[DFT (r2SCAN)] Ti3C2Sb (space group P63/mmc): Ti 3d PDOS per atom integrated over occupied states = 2.8, Ti 3d-band center vs. E_F (occupied states) = -3.00 eV, C 2p PDOS per atom integrated over occupied states = 3.4, C 2p-band center vs. E_F (occupied states) = -3.59 eV, Sb 5s PDOS per atom integrated over occupied states = 1.6, Sb 5s-band center vs. E_F (occupied states) = -10.32 eV
[DFT (r2SCAN)] V5In (space group Cmmm): V 3d PDOS per atom integrated over occupied states = 3.9, V 3d-band center vs. E_F (occupied states) = -1.69 eV, In 5s PDOS per atom integrated over occupied states = 1.2, In 5s-band center vs. E_F (occupied states) = -6.62 eV, In 5p PDOS per atom integrated over occupied states = 2.7, In 5p-band center vs. E_F (occupied states) = -3.02 eV